- zinc-blende GaP (F-43m), As on Ga's site, charge +2, atom: As with 4 P at 2.35 Å, part of the defect: r2SCAN ΔSCF (remark: such values missed their lab check; metastable, as the same atoms form a lower defect; one k-point can split like atoms by about 0.3 eV) initial-state component of the As 3d XPS chemical shift, referenced to arsenic substituting for gallium in the 0 charge state 2.13 eV